DFT results

Crystal & Space group & Case & Theory & Work function [eV] \\
\hline
V5C2 & C2/m & (001) surface & r2SCAN meta-GGA & 4.39 \\